DFT-r2SCAN predicts that La2MgRuC [P4/mmm] has a reflectance at 450 nm of 49 %, a reflectance at 550 nm of 55 %, a reflectance at 633 nm of 53 % and a reflectance at 650 nm of 55 %.
DFT-r2SCAN predicts that ScMg2Au3 [#123] has a reflectance at 450 nm of 57 %, a reflectance at 550 nm of 67 %, a reflectance at 633 nm of 70 % and a reflectance at 650 nm of 70 %.